According to GGA-PBEsol, a neutral Au vacancy (10-fold site) in Rb7Au5O2 (Immm) (28-atom cell) (remark: doubtful: a label or description may not fit the structure that was computed) has a mean outward displacement of first-shell atoms from the defect site of -0.149 Å and a greatest distance moved by any host atom of 1.934 Å.
According to r²SCAN, neutral Va_Sb in Hf3Pd4Bi2Sb2 (Fmm2) (simulation box of 33 atoms) has a mean outward displacement of first-shell atoms from the defect site of -0.064 Å and a greatest distance moved by any host atom of 0.121 Å.
At the r²SCAN level, neutral Va_P (site 4 of 6) in InAl2P3 (P3m1) (simulation box of 48 atoms) shows a mean outward displacement of first-shell atoms from the defect site of -0.143 Å and a greatest distance moved by any host atom of 0.386 Å.
At the r²SCAN+D3(BJ) level, neutral Zr_Hf (next to 6 Se) in Hf2Zr2S3Se5 (P1) (simulation box of 24 atoms) shows a mean outward displacement of first-shell atoms from the defect site of 0.018 Å and a greatest distance moved by any host atom of 0.019 Å.